When Sn randomly substituted for Al in NiAl [Pm-3m, No. 221] (11.8 defects per 100 lattice sites, i.e. 24% of the Al sublattice) is calculated with DFT (PBEsol), the typical Sn–Sn nearest-neighbor distance is 3.04 Å, the typical d_NN(Sn→Al) is 2.90 Å, the typical d_NN(Sn→Ni) is 2.56 Å, the typical Al–Al nearest-neighbor distance is 2.84 Å, the typical d_NN(Al→Ni) is 2.45 Å and the typical Ni–Ni nearest-neighbor distance is 2.78 Å.
We ran DFT (PBEsol) on Sn randomly substituted for Rh in Rh [Fm-3m, No. 225] (defect-to-lattice-site ratio 2.9:100) and found that its typical Sn–Sn nearest-neighbor distance is 4.20 Å, its typical d_NN(Sn→Rh) is 2.68 Å and its typical Rh–Rh nearest-neighbor distance is 2.65 Å.